Simulation summary

formula, space group, case, functional, remark, result
MgPd5Cd2, I4/mmm, -, MS1, -, density of states N(E) averaged over approximately EF ± 0.2 eV 0.227 states/eV per atom
GeSnTe2, P4/mmm, -, PBEsol, -, 589 nm reflectivity 74.32 %; refractive index at 589 nm 3.322; k at 589 nm 5.750; refractive index at 193 nm 1.513; k at 193 nm 2.129
FeCoPdNi, #10, -, PBEsol, -, cell length a 4.346 Å; lattice parameter b 2.611 Å; c lattice constant 4.406 Å; crystallographic density Dx 9.767 g/cm3; nearest-neighbor distance averaged over all atoms 2.535 Å; lattice angle β of the conventional cell 107.8 deg
FeSn2TaO8, #71, -, HSE06, not the ground state, magnetization M 0.42 Bohr magnetons per atom
K2HgTiSe4, #121, -, HSE12, -, conduction-band effective mass 3.74 m₀
Ni2CuIn5, #44, -, HSE06, -, enthalpy of formation -0.04 eV atom⁻¹
NbWNi2Rh2, #44, -, SevenNet-l3i5 (machine-learned potential), without LO-TO splitting, highest Γ-point phonon frequency 387 1/cm
KPF6, R-3, +3.6% shear strain between [0001] and [11-20], HSE06, -, conduction-band effective mass 0.59 m₀
ScPd6Si2, #189, -, r²SCAN, -, incompressibility 160 GPa
Ti2Ta2CoAl7, #44, "-1.5% biaxial strain in the (001) plane, other dimensions held", SOGGA, -, density of states N(E) averaged over approximately EF ± 0.4 eV 0.577 states/eV per atom; DOS spin polarization near EF -1.63 %; max. atomic spin moment ms 0.405 Bohr magnetons
Bi2RuTiO6, #166, -, MACE-MPA-0 (machine-learned potential), -, mean atomic volume 13.1 A^3/atom
LaCdPS, #166, -, HSE06, -, theoretical band-gap energy 1.46 eV
TlRbLi2Te2, #99, -, PBEsol, without LO-TO splitting, highest Γ-point phonon frequency 323 1/cm
TaMo, #227, -, r2SCAN+SOC, -, density of states N(E) averaged over approximately EF ± 0.2 eV 0.715 states/eV per atom
TiWCo5IrAl4, #47, -, PBEsol, -, mean atomic volume 12.5 A^3/atom
FeCu4S5, #82, -, BEEF-vdW, -, magnetization M 0.21 Bohr magnetons per atom
Zr4N3, #65, on the lattice of Ti4N3, r²SCAN, -, nearest-neighbor distance averaged over all atoms 2.110 Å; mean distance between the Zr site and its first-shell neighbors 2.114 Å
Mn6Si3Ge, #160, -, PBEsol, -, magnetization M 0.59 Bohr magnetons per atom
Fe2Co2Sn, R-3m, -, PET-OMat-S (machine-learned potential), -, softest optical mode frequency at q = 0 (negative if unstable) 161.2 1/cm
ZrPdSi, #62, at 6 GPa, PET-MAD-S 1.6+D3(BJ) (machine-learned potential), -, mean atomic volume 15.6 A^3/atom
Ti3Co2Cu2, #139, -, MACE-MPA-0 (machine-learned potential), -, mean atomic volume 13.7 A^3/atom
AgIn5, I4/mcm, -, r2SCAN+D3(BJ), -, mean atomic volume 24.3 A^3/atom
MgIn2SiN4, I-42m, +1.6% biaxial strain in the (001) plane, LAK, -, conduction-band effective mass 0.22 m₀
Mn2Co3Si, #194, -, WC, -, density of states N(E) averaged over approximately EF ± 0.4 eV 1.055 states/eV per atom; DOS spin polarization near EF -46.65 %; max. atomic spin moment ms 3.357 Bohr magnetons
AgBC4N4, P-43m, at 6 GPa, PBEsol, doubtful, harmonic mean of the directional hole effective masses 2.917 m₀
CaAuAs, I41md, -, PET-OMAD-S (machine-learned potential), -, incompressibility 69 GPa
Ti2NbCu6Al3, #123, "-1.5% biaxial strain in the (001) plane, other dimensions held", PET-OMat-S (machine-learned potential), -, strain energy 5.583 meV atom⁻¹; half-trace of the in-plane stress tensor (compression negative) -4.412 GPa
Zr2CoSi2, #12, -1.5% uniaxial strain along [001], PBEsol, -, theoretical band-gap energy 0.00 eV
PtNi3Si2, P-6m2, at 4.5 GPa, WC, -, density of states N(E) averaged over approximately EF ± 0.2 eV 0.549 states/eV per atom
Zr2Sn3S2Se8, #156, -, HSE06+D3, -, theoretical band-gap energy 1.10 eV
AgSbH6, #139, -, MS2, -, density of states N(E) averaged over approximately EF ± 0.4 eV 0.123 states/eV per atom
Cu2HgTiS2Se2, #42, -, r²SCAN, -, enthalpy of formation -0.65 eV atom⁻¹